a free-standing ZrO2 slab (parent phase: polar orthorhombic Pca21, orientation: (011), cation layers: 8) (polar axis c, with 1 × (O replaced by 2 F) on each face per 38 Å² cell, faces named by its polarization as cut) was studied in one-shot HSE06 on r2SCAN+rVV10 orbitals and geometries (remark: not checked against measurements), where its bulk energy of the parent phase with respect to monoclinic P21/c bulk equals 62.4 meV per cation.
Within LDA on r2SCAN+rVV10 geometries, a free-standing Hf0.5Zr0.5O2 slab (parent phase: polar orthorhombic Pca21, orientation: (111), cation layers: 5) (polar axis c, Hf and Zr in alternate planes, with 4 HF taken up on each face per 45 Å² cell) (remark: not checked against measurements) is found to have a bulk energy of the parent phase with respect to monoclinic P21/c bulk of 43.3 meV per cation.
an isolated slab with 4 metal-atom layers built from bulk antipolar Pbca HfO2 in the (010) orientation (indexed on a 10.0 × 5.2 × 5.0 Å cell, bare) was studied in HSE06 on r2SCAN+rVV10 geometries (remark: not checked against measurements), where its bulk energy of the parent phase with respect to monoclinic P21/c bulk equals 57.8 meV per cation.